According to HSE06 on r2SCAN geometries, a Ga atom (bonded to 4 O; to 5 O without the defect; 2.88 Å from the defect) at interstitial H (charge -1; as a hydroxyl; nearest metals Zn at 2.2 Å, Zn at 2.4 Å, In at 2.8 Å, Ga at 2.9 Å and Zn at 3.1 Å) in amorphous form of InGaZnO₄ (remark: such values missed their lab check; a learned potential made the glass; metals trap two of the electrons, and in HSE06 such forms are almost never as stable as charge +1; includes a lasting rearrangement of the glass) has a ⁷¹Ga quadrupolar coupling constant C_Q of 6.0 MHz.